PBEsol on rescaled r2SCAN geometries run on TiB₂ in P6/mmm, cleavage fracture on (10-10) planes, structure type AlB₂, stepped cleavage surfaces, lateral cell size 3.02 × 6.45 Å (remark: not checked against measurements) finished: work of cleavage into two relaxed surfaces with the energetically most favourable structure found at the r2SCAN level = 9.24 J/m^2
RPBE on rescaled r2SCAN geometries run on PtSi in Pnma, cleavage on the (001) plane, MnP-type structure, axes b < a < c, cut between atomic planes 0.98 Å apart, with Si outermost on both sides (remark: not checked against measurements; in r2SCAN the structure is unstable, or nearly so, even before it's strained) finished: relaxed work of separation W_sep in the 1×1 surface cell (both surfaces combined) = 2.52 J/m^2, unrelaxed work of separation (both surfaces combined) = 2.92 J/m^2, ideal cleavage strength (rigid separation, estimated at the opening where the r2SCAN stress peaks) = 22.9 GPa
PBEsol on rescaled r2SCAN geometries run on TiC in Fm-3m, cleavage fracture on (211) planes, cut through a single atomic layer, its atoms shared between the two halves, giving one C-terminated and one Ti-terminated face (remark: not checked against measurements; may depend on the slab's thickness; the clean faces are a reconstruction, which may need heat to form) finished: relaxed work of separation W_sep in the 1×1 surface cell (both surfaces combined) = 6.81 J/m^2
r2SCAN+rVV10 on r2SCAN geometries run on Mo in Im-3m, brittle cleavage along a (100) sheet of La solutes occupying Mo lattice sites, lanthanum sheet concentration 2.52/nm², equivalent to 1 in every 4 primitive planar cells, neutral supercell, split at an interlayer distance of 1.58 Å (remark: not checked against measurements; r2SCAN probably overstates the clean faces' magnetism) finished: relaxed work of separation W_sep (both surfaces combined) = 5.35 J/m^2
r²SCAN run on CdSe in F-43m, cleavage fracture on (111) planes, cleaved between atomic layers 2.65 Å apart, one surface Cd-terminated and the other Se-terminated (remark: not checked against measurements; may depend on the slab's thickness) finished: relaxed work of separation W_sep in the 1×1 surface cell (both surfaces combined) = 1.932 J/m^2, unrelaxed work of separation (both surfaces combined) = 2.03 J/m^2, rigid W_sep per broken bond = 2.06 eV
r²SCAN run on Cu in Fm-3m, brittle cleavage along a (100) sheet of Si solutes occupying Cu lattice sites, silicon sheet concentration 3.92/nm², equivalent to 1 in every 4 primitive planar cells, neutral supercell, split at an interlayer distance of 1.79 Å (remark: not checked against measurements) finished: relaxed work of separation W_sep (both surfaces combined) = 3.30 J/m^2
RPBE on rescaled r2SCAN geometries run on Bi in R-3m, cleavage fracture on (10-11) planes, A7 structure, cut along a stepped path in a 9.06 Å by 9.80 Å in-plane supercell, 62° between the cell vectors (remark: not checked against measurements; may depend on the slab's thickness) finished: work of cleavage into two relaxed surfaces with the energetically most favourable structure found at the r2SCAN level = 0.542 J/m^2
r2SCAN+rVV10 on r2SCAN geometries run on Ir in Fm-3m, brittle cleavage along a (111) sheet of P solutes occupying Ir lattice sites, phosphorus sheet concentration 3.91/nm², equivalent to 1 in every 4 primitive planar cells, neutral supercell, split at an interlayer distance of 2.22 Å (remark: not checked against measurements) finished: relaxed work of separation W_sep (both surfaces combined) = 4.96 J/m^2
RPBE on rescaled r2SCAN geometries run on HfSi₂ in Cmcm, cleavage fracture on (100) planes, C49 phase with c < a < b, cleaved so that one atomic plane's atoms go partly to each side, leaving 1 Hf and 1 Si per cell on top of one surface and 1 Hf and 3 Si per cell on the other (remark: not checked against measurements; may be of another magnetic state) finished: relaxed work of separation W_sep in the 1×1 surface cell (both surfaces combined) = 3.28 J/m^2
r2SCAN+rVV10 on r2SCAN geometries run on CoPtO₂ in R-3m, cleavage fracture on (0001) planes, delafossite, cut across layers 2.00 Å apart, O termination opposite Pt termination (remark: not checked against measurements; r2SCAN probably overstates the clean faces' magnetism) finished: relaxed work of separation W_sep in the 1×1 surface cell (both surfaces combined) = 5.12 J/m^2, unrelaxed work of separation (both surfaces combined) = 5.46 J/m^2, ideal cleavage strength (rigid separation, estimated at the opening where the r2SCAN stress peaks) = 48.0 GPa
r²SCAN run on IrSi in Pnma, cleavage fracture on (100) planes, MnP type, b < a < c, stepped cleavage in a 6.50 × 7.06 Å cell at 63° (remark: not checked against measurements) finished: work of cleavage into two relaxed surfaces with the energetically most favourable structure found at the r2SCAN level = 5.23 J/m^2
RPBE on rescaled r2SCAN geometries run on Rh in Fm-3m, brittle cleavage along a (111) sheet of In solutes occupying Rh lattice sites, indium sheet concentration 4.0/nm², equivalent to 1 in every 4 primitive planar cells, neutral supercell, split at an interlayer distance of 2.19 Å (remark: not checked against measurements; may be of another magnetic state) finished: relaxed work of separation W_sep (both surfaces combined) = 2.98 J/m^2
r²SCAN run on Y in P63/mmc, cleavage on the (10-10) plane, cut between atomic planes 2.13 Å apart (remark: not checked against measurements; a lower, probably false magnetic state was set aside) finished: relaxed work of separation W_sep in the 1×1 surface cell (both surfaces combined) = 2.08 J/m^2, unrelaxed work of separation (both surfaces combined) = 2.15 J/m^2, ideal cleavage strength (rigid separation) = 9.05 GPa, critical opening δc at peak cohesive stress = 1.05 angstrom, rigid W_sep per broken bond = 0.47 eV
r2SCAN+rVV10 on r2SCAN geometries run on SiO₂ in P4₂/mnm, cleavage fracture on (001) planes, structure type: rutile, bulk interlayer distance at the cut: 1.33 Å, termination: Si + O on each side (remark: not checked against measurements; may depend on the slab's thickness) finished: relaxed work of separation W_sep in the 1×1 surface cell (both surfaces combined) = 6.38 J/m^2
RPBE on rescaled r2SCAN geometries run on Ru in P6₃/mmc, brittle cleavage along a (0001) sheet of Os solutes occupying Ru lattice sites, osmium sheet concentration 3.95/nm², equivalent to 1 in every 4 primitive planar cells, neutral supercell, split at an interlayer distance of 2.13 Å (remark: not checked against measurements) finished: relaxed work of separation W_sep (both surfaces combined) = 4.96 J/m^2
r²SCAN run on TiSi₂ in Cmcm, cleavage fracture on (110) planes, C49, lattice axes ordered a < c < b, fracture plane in a 0.70 Å gap between atomic planes, Ti in the outer layer of each face (remark: not checked against measurements; r2SCAN probably overstates the clean faces' magnetism) finished: relaxed work of separation W_sep in the 1×1 surface cell (both surfaces combined) = 3.90 J/m^2, unrelaxed work of separation (both surfaces combined) = 4.33 J/m^2, ideal cleavage strength (rigid separation) = 28.9 GPa, critical opening δc at peak cohesive stress = 0.56 angstrom, rigid W_sep per broken bond = 0.67 eV
PBEsol on rescaled r2SCAN geometries run on SiC in P6₃mc, cleavage fracture on (10-10) planes, wurtzite phase, interplanar distance 1.77 Å at the cut, each surface terminated by Si and C (remark: not checked against measurements) finished: relaxed work of separation W_sep in the 1×1 surface cell (both surfaces combined) = 5.14 J/m^2, unrelaxed work of separation (both surfaces combined) = 6.47 J/m^2, ideal cleavage strength (rigid separation, estimated at the opening where the r2SCAN stress peaks) = 53.0 GPa
PBEsol on rescaled r2SCAN geometries run on Os in P63/mmc, cleavage on the (10-10) plane, cut between atomic planes 1.58 Å apart (remark: not checked against measurements; may be of another magnetic state) finished: relaxed work of separation W_sep in the 1×1 surface cell (both surfaces combined) = 7.73 J/m^2, unrelaxed work of separation (both surfaces combined) = 8.00 J/m^2, ideal cleavage strength (rigid separation, estimated at the opening where the r2SCAN stress peaks) = 57.4 GPa
HSE06 on r2SCAN geometries run on TiO₂ in P4₂/mnm, cleavage fracture on (101) planes, rutile structure, cleaved between atomic layers 0.97 Å apart, both surfaces O-terminated (remark: not checked against measurements; may depend on the slab's thickness) finished: relaxed work of separation W_sep in the 1×1 surface cell (both surfaces combined) = 2.28 J/m^2
r²SCAN run on Pd2Al3 in P-3m1, cleavage on the (10-10) plane, D513 structure, cut between atomic planes 1.22 Å apart, with Al outermost on one side and Pd and Al on the other, reconstructed in a cell of 5.16 × 8.43 Å (remark: not checked against measurements) finished: work of cleavage into two relaxed surfaces with the energetically most favourable structure found at the r2SCAN level = 3.06 J/m^2
RPBE on rescaled r2SCAN geometries run on Re in P6₃/mmc, cleavage fracture on (11-20) planes, fracture between adjacent planes of atoms initially 1.38 Å apart (remark: not checked against measurements; in r2SCAN the structure is unstable, or nearly so, even before it's strained) finished: relaxed work of separation W_sep in the 1×1 surface cell (both surfaces combined) = 5.85 J/m^2, unrelaxed work of separation (both surfaces combined) = 6.85 J/m^2, ideal cleavage strength (rigid separation, estimated at the opening where the r2SCAN stress peaks) = 41.1 GPa